crystal, symmetry, functional, unit cell dimension a [Å], unit-cell parameter c [Å], density ρ [g/cm³], average nearest-neighbor distance ⟨dNN⟩ [Å]
trigonal Mo2SSe3, P3m1, PBE+D3(BJ), 3.244, 12.56, 6.686, 2.486